A substitutional Te impurity in c-Si (electrically neutral) was studied in DFT-PBEsol (remark: rough, as its electronic state depends on the k-points; sensitive to a small gap between the defect's levels), where its on-site force constant of Te along the softest direction equals 7.5 eV/Å², its on-site IFC of Te (intermediate axis) equals 7.5 eV/Å² and its on-site force constant of Te along the stiffest direction equals 8.6 eV/Å².
Within harmonic transition-state theory on rev-vdW-DF2, the reaction Ir(acac)(CO)2* → Ir(CO)2* + acac* on Ir(211) precovered with 1.6 acac per nm² (1.82 nm² cell, acac: acetylacetonate) (remark: this method missed its lab check on clean surfaces' barriers; the layer has a lower arrangement that the search missed; the barrier may be too high, as the path starts above the reactants' lowest state; the layer rearranges into a higher form than its reference, and a lower one may exist; the search may have missed a lower arrangement of the layer; may be too fast, as any rise to the separated fragments isn't counted) is found to have a log10 γ (reaction probability per gas-phase collision with the surface, no blocking by the layer, 300 °C) of 0.0.
Within harmonic transition-state theory on r²SCAN+rVV10//rev-vdW-DF2, the reaction Ni(CO)4* → Ni(CO)3* + CO* on Ni-terminated δ-Ni2Si(100) (axes b < a < c) precovered with 4.8 I per nm² (1.05 nm² cell) (remark: the same calculation in rev-vdW-DF2 missed its lab check on clean surfaces' barriers; the layer rearranges into a higher form than its reference, and a lower one may exist; it may split as it lands; the saddle has no imaginary mode on a rigid slab; may be too fast, as any rise to the separated fragments isn't counted) is found to have a log₁₀ of the forward rate constant k_f (s⁻¹) at 200 °C of 12.1, a log₁₀ of the forward rate constant k_f (s⁻¹) at 300 °C of 12.2 and a log₁₀ of the forward rate constant k_f (s⁻¹) at 400 °C of 12.2.
cyclic CH(O)CHCHCHCH adsorbed on the Rh(100) surface was studied in optB88-vdW//rev-vdW-DF2 (remark: the same calculation in rev-vdW-DF2 missed its lab check), where its ΔE_form with H2O, CH4 and H2 gases as the energy reference equals 4.20 eV.
Within DFT-r2SCAN, a vacancy–Zr defect pair (V_Ga–Zr_Ga) in monoclinic Ga2O3 (at Ga sites with 4 O neighbors (average 1.84 Å) and 4 O neighbors (average 1.84 Å), spin moment 2 μB in the +2 charge state and 1 μB in the +1 charge state) (remark: the same atoms are lower as another defect; one charge is never the lowest (negative U); the spin is unsure; the pair isn't bound at some charges; one vibration describes it poorly; such values missed their lab check) is found to have an effective mode energy in charge state +2, one-dimensional +2/+1 configuration coordinate of 17 meV, a Huang–Rhys factor S for relaxation in charge state +1 from the geometry of charge state +2 of 71 and an effective mode energy in charge state +1, one-dimensional +2/+1 configuration coordinate of 28 meV.
Within CCSD(T)//ωB97X-D3(BJ), the gas-phase proton-transfer reaction SiHCl2OCH3 + CH3OH → SiHCl(OCH3)2 + HCl is found to have a Δ_rH(298 K) of -20.5 kJ mol⁻¹.
A substitutional Nb impurity at the Si site in palladium silicide (Pd2Si) (space group P-62m) (lowest of the nonequivalent sites, elemental-reference or zero-vacancy-energy bounds for the rich limits, equilibrium with other compounds disregarded) was studied in DFT-r2SCAN (remark: not checked against measurements), where its defect formation energy of dissolved Nb, Pd-rich chemical potentials, bulk Nb reference equals -0.09 eV and its defect formation energy of dissolved Nb, Si-rich chemical potentials, bulk Nb reference equals 1.99 eV.
Within DD-PBE0 on HSE06 geometries, a Cl–C defect pair (Cl_O–C_O) in α-Al2O3 (charge 0, spin 1/2, about C1 symmetry, nucleus: Al with 5 O at 1.86 to 2.08 Å and 1 C at 1.90 Å, 1.9 Å from the atom with the most spin) (remark: the isotropic part lacks core polarization) is found to have an a_iso(²⁷Al) of -16.7 MHz and a b(²⁷Al) = (A_∥ − A_iso)/2 of 3.81 MHz.
Within HSE06 ΔSCF on r²SCAN+rVV10 geometries, a surface Hf atom (bonded to 5 O, and to C of the adsorbate; 0.7 Å below the adsorbate-free surface's top heavy atom) beside intact adsorbed InMe3 on pristine monoclinic HfO2(001) (surface coverage 0.95 nm⁻²) (remark: its lab check passed, but had no case like this; the surface is metastable, as it has a lower form; its calibration, in a metal, may not carry over; less sure for a transition metal in a compound) is found to have an E_B(Hf 4f7/2) (adsorbate-free surface E_vac = 0, calibrated to one experimental line) of 22.12 eV.
Within r²SCAN+rVV10 with HSE06 band edges, a substitutional Cd impurity at the Sb site in BiSbTe3 (space group P2/m) (atomically ordered alloy, growth limit most favourable to defect formation, cadmium and antimony chemical potentials of -1.03 and -0.33 eV, respectively, measured from the elements) (remark: an unsure finite-size correction; not checked against measurements) is found to have an E_f(q = -1, E_F = E_VBM) of 0.43 eV and a formation energy for E_F in the middle of the band gap of 0.13 eV.
Within PBE0-D3(BJ)//ωB97X-D3(BJ), the gas-phase proton-transfer reaction RhF6 + H2O2 → Rh(OOH)F5 + HF (remark: the same calculation in ωB97M-V missed its lab check on transition metals' reaction enthalpies; spin-contaminated; a ground state's spin is unsure; a species has a lower, rearranged form) is found to have a Δ_rH(298 K) of -147.5 kJ mol⁻¹.
Within ωB97M-V/SMD//B3LYP-D4, the reaction GeH3-H + OH⁻ in water with N(CH3)4⁺, breaking the Ge-H bond (microsolvated by 3 additional H2O, c(preassociated etchant) = 1 mol/L, associative path) (remark: this method missed its lab check; no saddle was found, so a constrained structure stands in for it) is found to have a ΔE(TS2, Ge–H cleavage) relative to separated reactants of 74.4 kJ mol⁻¹.
Within RPBE//rev-vdW-DF2, the reaction Mo((CH3)3CN)2(N(CH3)2)2* → Mo((CH3)3CN)2(CH3NCH2)(N(CH3)2)* + H* on Si-terminated tetragonal MoSi2(112) precovered with 3.6 I per nm² (1.65 nm² cell) (remark: the reactant is unbound in this method, so this means little) is found to have an E_a from the adsorbed reactant of 1.61 eV.
Within r²SCAN+rVV10, a parallel bilayer of Sb2Te3 in AbCaB AbCaB stacking (registry given bottom first, anions in caps) is found to have an interlayer distance between facing atomic planes of 3.214 angstrom, an interlayer shear mode frequency in the rigid-layer approximation of 9.6 cm^-1 and a rigid-layer compressional mode frequency of 19.8 cm^-1.
Within HSE06 on r²SCAN geometries, an O atom (bonded to 2 In and 1 Ga; 3.23 Å from the defect) at an O vacancy (charge +2; the missing O was bonded to 2 In and 2 Zn; nearest metals Zn at 1.8 Å, Zn at 2.0 Å, In at 2.4 Å, In at 2.4 Å and Ga at 3.1 Å) in amorphous In-Ga-Zn-O (In:Ga:Zn = 5:1:3) (remark: such values missed their lab check; a learned potential made the glass; includes a lasting rearrangement of the glass) is found to have a ¹⁷O quadrupolar coupling constant C_Q of 4.69 MHz.
Co_Hf point defect in suspended monolayer 1T-HfSe2 was studied in dielectric-dependent range-separated hybrid r²SCAN, where its highest stable charge state equals 0.00 e and its stable charge state, min. equals -2 e.
A H–Hf defect pair (H_i–Hf_Al) in wurtzite AlN (charge -1, spin 1/2, about C1 symmetry, nucleus: Al with 4 N at 1.87 to 1.90 Å, 5.25 Å from the atom with the most spin) was studied in DD-PBE0 on HSE06 geometries (remark: rough, as it's sensitive to the k-mesh; the isotropic part lacks core polarization), where its a_iso(²⁷Al) equals 32.1 MHz and its b(²⁷Al) = (A_∥ − A_iso)/2 equals 1.20 MHz.
The reaction N-ZrCl2(NH2)* + NH3 → N-ZrCl(NH2)2* + HCl (co-reactant's ligand exchange; following N-H* + ZrCl4 → N-ZrCl3* + HCl and then N-ZrCl3* + NH3 → N-ZrCl2(NH2)* + HCl; the grafted Zr is bonded to one N and three NH2 of the surface) on β-Si3N4(0001) with 6.0 NH2 and 6.0 NH per nm² (1.50 nm² cell) was studied in RPBE//r²SCAN+rVV10 (remark: r2SCAN+rVV10 missed its lab check on barriers), where its transition-state energy above the adsorbed reactants equals 1.36 eV, its transition-state energy relative to the separated reactants equals 1.12 eV, its reverse energy barrier from the product state before desorption equals 1.18 eV and its effective activation barrier E_eff (maximum height of any state above any preceding state, desorption included) equals 1.51 eV.
the reaction Ni(iPr-dad)2(g) + 2 H2(g) + 2 SiH4(g) → NiSi2(s) + 8 C2H4(g) + 4 NH3(g) (iPr-dad: 1,4-diisopropyl-1,4-diazabutadiene) was studied in r²SCAN+rVV10//rev-vdW-DF2 (remark: this method missed its lab check, putting depositions too far uphill), where its ΔE_elec of reaction equals 1.61 eV, its Δ_rG at 200 °C, p_i = 1 bar for every gas equals -3.95 eV, its Δ_rG at 300 °C, p_i = 1 bar for every gas equals -5.16 eV and its Δ_rG at 400 °C, p_i = 1 bar for every gas equals -6.35 eV.
Within r²SCAN+rVV10//rev-vdW-DF2, splitting of chemisorbed AlH(CH3)2Cl into adsorbed Al(CH3)2Cl and a hydrogen adatom on Al-terminated NiAl(100) (remark: the same calculation in rev-vdW-DF2 missed its lab check; a bond is so stretched that an adsorbate may be little more than its pieces) is found to have an E_a from the adsorbed reactant of 0.70 eV.
the gas-phase ligand exchange NiCl2 + HN(CH3)2 → Ni(N(CH3)2)Cl + HCl was studied in ωB97X-D3(BJ), where its internuclear separation of the reacting Ni–Cl bond in the first reactant equals 2.07 angstrom, its BO_Mayer(Ni–Cl) of the reacting bond in reactant 1 equals 1.15, its Hirshfeld charge of Ni in the first reactant equals 0.41 e, its separation between the H and N atoms of the second reactant's reacting bond equals 1.01 angstrom and its H–N Mayer bond order in the second reactant (reacting bond) equals 0.98.
Within DLPNO-CCSD(T)/CBS//B3LYP-D4 plus ωB97M-V/SMD solvation, the BN cluster model B(NH2)2–NHB(NH2)2 undergoing B–N bond cleavage by OH⁻ (aq) (explicit solvation by 3 further H2O, 1 mol dm⁻³ etchant, by an associative mechanism) (remark: this method missed its lab check) is found to have a complexation free energy at 25 °C (reactant complex minus separated reactants) of 34.6 kJ mol⁻¹, a Gibbs free energy of the first transition state (B-O bond formation) relative to the separated reactants at 25 °C of 101.3 kJ mol⁻¹, a relative Gibbs energy of intermediate 1 (adduct, 25 °C, separated reactants = 0) of 57.0 kJ mol⁻¹, a TS2 free energy referenced to the free reactants (H-transfer step, T = 25 °C) of 77.5 kJ mol⁻¹, a free energy of intermediate 2 (an adduct) with respect to the isolated reactants at 25 °C of 69.9 kJ mol⁻¹ and a G(TS3, B-N breaking) − ΣG(isolated reactants) at 25 °C of 79.0 kJ mol⁻¹.
An added N atom (bonded to 1 H at 1.03 Å and 3 O at 1.34 to 1.39 Å; 0.9 Å into the amorphous In3GaZn2O8 from the interface) at an O vacancy with added NH (charge +6; 0.6 Å into the amorphous In3GaZn2O8 from the interface) in a stack of amorphous Al2O3 on amorphous In3GaZn2O8 was studied in HSE06 ΔSCF (remark: atoms' shifts narrowly missed their lab check; one small model of the interface; includes a wider rearrangement of the stack; an unsure alignment; atoms move off their sites; the passivant doesn't stay bonded at the defect), where its N 1s core-level binding energy referenced to the a-In3GaZn2O8 VBM (calibrated against one experimental line) equals 405.63 eV.
a 5-layer stack of H-MoTe2 in AbA BcB CaC AbA CaC stacking (registry given bottom first, anions in caps) was studied in DFT (LDA) (remark: not checked against measurements), where its fixed lattice constant (a = a_monolayer) equals 3.465 angstrom, its electrostatic potential difference (vacuum above minus vacuum below) equals -138.7 mV and its out-of-plane polarization P_2D (positive upward) equals -1.228 pC/m.